First-principles data

uncovered (0001) face of ruthenium, surface Ru atom (bonded to 9 Ru, and to N and C of the adsorbate; 0.1 Å above the adsorbate-free surface's top heavy atom) beside intact adsorbed imidazole, adsorbed at a surface density of 0.99 × 10¹⁴ per cm² by r2SCAN ΔSCF on r2SCAN+rVV10 geometries (remark: its lab check passed, but had no case like this) -> core-level Ru 3d5/2 binding energy (from the Fermi level, calibrated to one measured line) 279.79 eV, core-level Ru 3d5/2 binding-energy shift (relative to the substrate's own line) -0.20 eV, initial-state part of the Ru 3d5/2 shift (relative to the substrate's own line) -0.20 eV, final-state (screening) part of the Ru 3d5/2 shift (relative to the substrate's own line) 0.00 eV
amorphous SiO₂ surface with a free OH density of 1.4 nm⁻², one impact of a neutral 25 eV H atom, incident along the normal, aimed at a point 0.1 Å from the highest Si atom, on a line that passes 1.28 Å from O at the top and 1.96 Å from H 0.1 Å above the top, slab at 0 K, at the moment of the greatest force on the projectile by RPBE on r2SCAN geometries (remark: not checked against measurements; the pseudopotentials make the closest collision's repulsion too low; one trajectory, not a mean; a learned potential made the glass) -> potential energy (relative to the slab at rest and the projectile far away) 23.86 eV
solid Ir(C5H7O3)3 (C5H7O3 has SMILES COC(=O)C=C(C)[O-]), molecular crystal, sp. gr. P1̄, Z(primitive) = 2, assumed isotypic with the Al analogue by rev-vdW-DF2 (remark: this method missed its lab check on differences between like compounds; this functional's sublimation energies depend on the pseudopotentials) -> static sublimation energy (no vibrations) 141.1 kJ/mol, sublimation enthalpy at 298 K (estimated as the static energy minus 2RT) 136.2 kJ/mol, energy to separate the crystal into unrelaxed molecules 150.5 kJ/mol, energy change of a free molecule on relaxing from its shape in the crystal -9.3 kJ/mol
bare TiN(100) versus amorphous SiO2 with 4.1 OH per nm², initial uptake of RuO4 after the inhibitor pyridine (100 Pa; a full layer wherever it stays), precursor at 10 Pa by transition-state theory on optB88-vdW//r2SCAN+rVV10 (no better than guessing on published processes) (remark: r2SCAN+rVV10 missed its lab check on sticking probabilities; first steps on ideal surfaces, not a film's selectivity; one patch of a glass that a learned potential made; the limits are for a further step that takes 1 s or no time; the slab has a lower form; this approach missed its lab check on selectivity; uptake on TiN(100) may be too high) -> lower limit of log10 of the uptake rate on TiN(100) over that on SiO2 (150 °C) 10.1, lower limit of log10 of the uptake rate on TiN(100) over that on SiO2 (250 °C) 9.0, lower limit of log10 of the uptake rate on TiN(100) over that on SiO2 (350 °C) 8.2, upper limit of log10 of the uptake rate on TiN(100) over that on SiO2 (150 °C) 22.2, upper limit of log10 of the uptake rate on TiN(100) over that on SiO2 (250 °C) 21.1, upper limit of log10 of the uptake rate on TiN(100) over that on SiO2 (350 °C) 20.3
thermal ALD of Mo on Mo(110) from Mo(C6H6)2, then O3, doses: 10 Pa for 2 s then 100 Pa for 10 s, with 5 s purges by a mean-field microkinetic model on r2SCAN+rVV10//rev-vdW-DF2 (worse than guessing on published processes) (remark: this model missed its lab check; the model has no sink for the precursor's carbon, so any that stays limits growth; saturation is unsure, as dense layers rebuild the surface; unlimited, CVD-like growth from an endless supply of gas, with solid MoC favoured; may be a numerical spike) -> net Mo growth per cycle (400 °C) 38 atoms/nm²
oxygen vacancy in a metal-insulator-metal structure with amorphous HfO₂ and Ru(0001) electrodes, in a-HfO₂, 7.5 Å from the outermost atomic plane of the electrode at interface 1, coordinated by 3 Hf, 10.5×10¹³ cm⁻² by LAK (remark: one site in one model; the defect moves or rebonds away from this site; includes a wider rearrangement of the stack; a lone defect's would differ; far spins add noise; not checked against measurements) -> formation energy at the electrode's Fermi level (against O2 molecules) 3.38 eV, scavenging energy to move this site's O into the electrode (negative if favourable) (between the electrode's inner atoms) 4.47 eV, energy to move this site's O to the nearer interface (negative if favourable) -0.09 eV
gas-phase dissociative ionization e⁻ + SiHMe(OEt) → SiH(OEt)⁺ + CH3 + 2 e⁻ by PBE0-D3(BJ)//ωB97X-D3(BJ) (remark: not checked against measurements) -> thermochemical threshold energy at 0 K 10.53 eV
Co_3/β-Mo₂N(001) (bare surface), minimum-energy configuration found, non-reacted with the surface by DFT-PBEsol (remark: the same calculation in r2SCAN+rVV10 missed its lab check; rests on an intact structure that is metastable against reacting with the surface; its magnetic state differs between methods) -> binding energy per atom against isolated adatoms (positive if bound) 0.21 eV, energy to detach one atom as an isolated adatom 0.58 eV, energy per atom relative to the bulk metal 0.89 eV, binding energy per atom against free atoms (positive if bound) 4.93 eV
the reaction Rh(CH2CHCH)* → Rh* + CH2CHCH* on Al/Rh-terminated RhAl(110) by optB88-vdW//rev-vdW-DF2 (remark: this method puts whole depositions too far uphill) -> reaction energy (each species adsorbed separately) 0.64 eV
V_O filled by two H in low-density amorphous InGaZnO₄ (mass density 5.24 g/cm³), averaged over sites by DFT-HSE06 (remark: a learned potential made the glass; not checked against measurements) -> reaction energy per H of filling the vacancy from H2 gas (negative if favourable) (charge 0 when empty and 0 when filled, Fermi level at the conduction band minimum) 0.06 eV, reaction energy per H of filling the vacancy from H2 gas (negative if favourable) (charge +2 when empty and 0 when filled, Fermi level at the conduction band minimum) -0.17 eV
oxygen-deficient HfO₂ in the antipolar Pbca phase, with 6.25% of oxygen sites empty and no charge compensation, no applied stress or strain, modeled with a Hf₃₂O₆₀ cell by r2SCAN+rVV10 (remark: not checked against measurements) -> energy relative to the polar Pca21 phase -18.9 meV per formula unit
B2 NiAl in Pm-3m, (111) top surface, current in that plane and perpendicular to [10-1], single crystal with fully diffuse surfaces by r2SCAN + a Boltzmann size-effect model (remark: not checked against measurements; its bulk resistivity comes from a calculation that missed its lab check) -> thin-film resistivity at 295 K (5 nm thick) 13.8 μΩ cm, thin-film resistivity at 295 K (10 nm thick) 9.67 μΩ cm, thin-film resistivity at 295 K (20 nm thick) 7.50 μΩ cm
non-crystalline In–Ga–Zn oxide with [In]:[Ga]:[Zn] = 3:1:1, In atom (bonded to 5 O; 3.84 Å from the defect) at interstitial H (charge +1; as a hydroxyl; nearest metals In at 2.4 Å, In at 2.8 Å, Zn at 2.8 Å, In at 2.8 Å and In at 2.9 Å) by DFT-r2SCAN (remark: not checked against measurements; a learned potential made the glass; without the cell's charged background, about 0.2 eV higher per unit of positive charge; with the core hole its sign may differ) -> initial-state In 1s binding-energy shift (relative to its element's mean in the defect-free film) -0.05 eV, initial-state In 1s binding-energy shift (relative to the same atom without the defect) -0.02 eV
a-HfO₂ with a surface OH coverage of 6.7 per nm², reaction Hf(NMe2)4 → HfC8H24N4(H)* (in which the surface's O-H bond parts, with what it took from the surface in brackets; Hf(NMe2)4 = tetrakis(dimethylamido)hafnium) at a full inhibitor layer of trimethoxy(propyl)silane (bound by Si(nPr)(OMe)3 + H* → SiC5H13O2* + CH4O; 2.5 per nm²), supercell area of 1.19 nm² by ωB97M-V//r2SCAN+rVV10 (remark: not checked against measurements; an unconfirmed saddle; one patch of a glass that a learned potential made) -> transition-state energy (relative to the separated reactants) 0.12 eV, activation barrier (from the adsorbed state) 0.90 eV, shift of the transition-state energy by the inhibitor (inhibited less uninhibited surface, each at its best site) 2.76 eV
wurtzite InN in P6₃mc, Cu_In by DD-RSH-CAM (remark: an unsure finite-size correction; less sure for a partly filled d or f shell; this method missed its lab check) -> transition level above valence band (+2/0) 0.61 eV, transition level below conduction band (+2/0) 0.07 eV
gas-phase protolysis MoOCl4 + (CH3)2NNH2 → MoO(CH3N(CH3)NH)Cl3 + HCl by r2SCAN-D4//ωB97X-D3(BJ) (remark: the same calculation in ωB97M-V missed its lab check on transition metals' reaction enthalpies) -> reaction enthalpy at 298 K -55.7 kJ/mol